Simulation summary

formula & space group & system & experiment & theory & remark & result \\
\hline
beta-Ga₂O₃ & C2/m & Ce_Ga center, 4i Wyckoff site, 6 O neighbours, mean distance 2.00 Å & - & HSE06 & less sure for a partly filled d or f shell; the host's gap may be too narrow; not checked against measurements & E(+/0) - E_VBM 3.26 eV; E_CBM - E(+/0) 0.96 eV \\
Ge-I & - & Mnᵢ center, lowest-energy configuration for each charge state & - & HSE06 & - & E(2+/+) - E_VBM 0.50 eV; dε(+2/+1)/dP, referenced to the VBM -29 meV/GPa; pressure coefficient of E_C − ε(+2/+1) 79 meV/GPa \\
interstitially incorporated Cu in amorphous GeSe₂ & - & mean of per-cell minimum-energy sites & - & PBEsol on r²SCAN geometries & not checked against measurements; a learned potential made the glass; the guest binds to a flaw of the glass in some cells; a charge between them is left out, as it didn't stay on the guest & E(+/-) - E_VBM 0.46 eV \\
S_W in free-standing monolayer 2H-WS₂ & - & - & - & r²SCAN+rVV10 + SOC & an unsure charge correction; such values missed their lab check & E(-/2-) - E_VBM 2.38 eV; E_CBM - E(-/2-) -0.67 eV; ε(-1/-2) vs. vacuum -3.34 eV \\
B-Ta₂O₅ & C2/c & Feᵢ center & - & HSE06 & a lower state may be missing; less sure for a partly filled d or f shell; an unsure finite-size correction; the carriers may be the host's own; a charge may not be stable; the host's gap is unsure; this method missed its lab check & E(6+/3+) - E_VBM 0.57 eV; E_CBM - E(6+/3+) 4.19 eV \\
monoclinic Al₇BN₈ & Cm & Hf_B center, chemically ordered alloy & - & DD-RSH-CAM & spin-orbit coupling matters here, and is left out; less sure for a partly filled d or f shell; a lower state may be missing; a charge may not be stable; this method missed its lab check & E(+/0) - E_VBM 5.12 eV; E_CBM - E(+/0) 0.80 eV \\
sellaite (MgF₂) & - & Ge_Mg center & - & HSE06 & the host's gap may be too narrow & E(2+/0) - E_VBM 4.52 eV; E_CBM - E(2+/0) 4.95 eV; E(0/-) - E_VBM 8.92 eV; E_CBM - E(0/-) 0.55 eV \\
monoclinic ZnGaInO₄ & P2/m & (Zn_Ga–Sn_In) defect complex, cation-ordered structure, lowest-energy configuration for each charge state & - & DD-r²SCAN & not checked against measurements & E(+/0) - E_VBM 0.97 eV; dε(+1/0)/dP, referenced to the VBM -17 meV/GPa; pressure coefficient of E_C − ε(+1/0) 40 meV/GPa \\
4H-SiC & - & (Hᵢ–N_C) defect complex, C(k) site, total magnetization 1 μ_B (q = +1) and 0 μ_B (q = 0) & - & HSE06 & one charge is never the lowest (negative U) & E(+/0) - E_VBM 0.47 eV; E_CBM - E(+/0) 2.67 eV \\
B3 AlAs & - & (Hᵢ–Si_Al) defect complex, lowest-energy configuration for each charge state & - & DD-r²SCAN & the pair may not be bound; not checked against measurements & E(2+/0) - E_VBM 0.60 eV; dε(+2/0)/dP, referenced to the VBM -28 meV/GPa; pressure coefficient of E_C − ε(+2/0) 9 meV/GPa \\
interstitial O inside the layer in free-standing monolayer 2H-MoTe2 & - & - & - & dielectric-dependent range-separated hybrid r²SCAN & such values missed their lab check & E(+/0) - E_VBM 0.14 eV; E_CBM - E(+/0) 1.76 eV; ε(+1/0) vs. vacuum -5.26 eV \\
tetragonal rutile SnO₂ & - & Agᵢ center & - & r²SCAN with HSE06 band edges & a lower state may be missing; less sure for a partly filled d or f shell; the host's gap may be too narrow & E(2+/+) - E_VBM 1.43 eV; E_CBM - E(2+/+) 1.42 eV \\
cubic MgO & Fm-3m & Nb_Mg center & - & G0W0 from r²SCAN + r²SCAN relaxation energies & less sure for a partly filled d or f shell; an unsure finite-size correction; the host's gap may be too narrow; not converged with the cell's size; not checked against measurements & E(3+/2+) - E_VBM 3.27 eV \\
hexagonal La₂O₃ & P-3m1 & Cr_La center & - & HSE06 & less sure for a partly filled d or f shell; r2SCAN misplaces the host's 4f levels; a charge may not be stable; the host's gap may be too narrow; this method missed its lab check & E(+/0) - E_VBM 2.84 eV; E_CBM - E(+/0) 2.43 eV; E(0/-) - E_VBM 2.94 eV; E_CBM - E(0/-) 2.34 eV \\
wurtzite BeO & P63mc & F on O's site next to interstitial H, in its lowest form at each charge & - & DD-r²SCAN & not checked against measurements & E(0/2-) - E_VBM 9.98 eV; dε(0/-2)/dP, referenced to the VBM 23 meV/GPa; pressure coefficient of E_C − ε(0/-2) 28 meV/GPa \\
triclinic ZrHfO₄ & P-1 & Bi_Hf center, chemically ordered alloy & - & r²SCAN with HSE06 band edges & spin-orbit coupling matters here, and is left out; the host's gap may be too narrow; this method missed its lab check & E(+/-) - E_VBM 1.94 eV; E_CBM - E(+/-) 3.44 eV \\
β-Si3N4 & P63/m & B on Si's site, in its lowest form at each charge & - & HSE06 & not checked against measurements & E(0/-) - E_VBM 0.80 eV; dε(0/-1)/dP, referenced to the VBM -4 meV/GPa; pressure coefficient of E_C − ε(0/-1) 18 meV/GPa \\
an adatom of Mo on free-standing monolayer MoS2 (2H) under 4% biaxial tension & - & - & - & HSE06 & depends on the cell's size; the same atoms are lower as another defect; such values missed their lab check & E(+/0) - E_VBM 0.78 eV; E_CBM - E(+/0) 0.50 eV; ε(+1/0) vs. vacuum -5.37 eV \\
cubic diamond (C) & - & Alᵢ center & - & r²SCAN with HSE06 band edges & a lower state may be missing; an unsure finite-size correction; the host's gap may be too narrow & E(3+/2+) - E_VBM 0.67 eV; E_CBM - E(3+/2+) 4.63 eV; E(2+/+) - E_VBM 1.62 eV; E_CBM - E(2+/+) 3.67 eV \\
W_Se in free-standing monolayer 2H-WSe₂ & - & - & - & rev-vdW-DF2 & such values missed their lab check & E(0/-) - E_VBM 1.15 eV; E_CBM - E(0/-) 0.45 eV; ε(0/-1) vs. vacuum -4.16 eV \\
pair of adjacent S vacancies in the same plane of a freestanding puckered SnS monolayer & - & - & - & dielectric-dependent range-separated hybrid r²SCAN & one charge is never the lowest in HSE06 (negative U); an unsure charge correction; such values missed their lab check & E(2+/+) - E_VBM 1.25 eV; E_CBM - E(2+/+) 1.83 eV; ε(+2/+1) vs. vacuum -4.42 eV \\
diamond cubic Si & - & Alᵢ center, lowest-energy configuration for each charge state & Si (Fd-3m): defect level above the valence band 0.17 eV (for Al, interstitial Al, double donor, second donor level (+/++)) & r2SCAN & one charge would lose its carrier to a band & E(2+/+) - E_VBM -0.04 eV; dε(+2/+1)/dP, referenced to the VBM -2 meV/GPa; pressure coefficient of E_C − ε(+2/+1) -16 meV/GPa \\
cubic AlIn₃As₄ & P-43m & Sn_As center, chemically ordered alloy & - & HSE06 & spin-orbit coupling matters here, and is left out; not checked against measurements & E(0/-) - E_VBM 0.51 eV; E_CBM - E(0/-) 0.53 eV \\
zincblende ZnSe & - & Tiᵢ center & - & G0W0 from r²SCAN + r²SCAN relaxation energies & a lower state may be missing; less sure for a partly filled d or f shell; a charge may not be stable; an unsure finite-size correction; the host's gap may be too narrow; not converged with the cell's size; not checked against measurements & E(4+/3+) - E_VBM 0.43 eV \\